Simulation summary

BaGa4Zn3 in P4/mmm was studied in r2SCAN meta-GGA, where its theoretical E_gap equals 0.00 eV.

Ta2AlC MAX phase in P63/mmc was studied in SCAN, where its theoretical E_gap equals 0.00 eV. Experimentally, it has a band gap of 0 eV (211 MAX phase, a metal, no gap).

Within vdW-DF3-opt1, lanthanum indate in P63/mmc (-3% uniaxial strain along [11-20], other dimensions held) is found to have a theoretical E_gap of 2.27 eV.

Within HSE06 hybrid DFT, ZnWSe4 in C2/c (at 1.5 GPa) is found to have a theoretical E_gap of 0.00 eV.

FeCo2In2Ga2 in Fmmm was studied in HISS, where its theoretical E_gap equals 0.00 eV.

TiMoPtCu in Pmmm was studied in HSE06 hybrid DFT, where its theoretical E_gap equals 0.00 eV.

Within HSE12+SOC, Y6AlGaN2 in Fm-3m is found to have a theoretical E_gap of 0.00 eV.

MoSi2 in Cmcm was studied in HSE06 hybrid DFT, where its theoretical E_gap equals 0.00 eV.

Ag2HgSiSe4 in Pmn21 was studied in r²SCANh+SOC, where its theoretical E_gap equals 1.03 eV.

Within HSE06 hybrid DFT, RbScGeCl6 in P312 is found to have a theoretical E_gap of 4.45 eV.

Ba2H3Br in P-3m1 (+3% shear strain between [11-20] and [1-100]) was studied in GW (G0W0@PBE), where its theoretical E_gap equals 3.61 eV.

trinickel silicide in Pm-3m was studied in HISS, where its theoretical E_gap equals 0.00 eV. Measurements on it find a band gap of 0 eV (metallic, no gap).

Hg3In3AsP2Se3 in Cm was studied in AM05, where its theoretical E_gap equals 0.00 eV.

Au3AgZn4 in R-3m was studied in HSE03, where its theoretical E_gap equals 0.00 eV.

ordered Mg0.5Zn0.5Te in P-4m2 (-1.2% uniaxial strain along [001]) was studied in TM, where its theoretical E_gap equals 1.88 eV.

Y2In2GaN5 in R-3m (on the lattice of Sc2In2GaN5) was studied in DD-PBE0+SOC, where its theoretical E_gap equals 2.50 eV.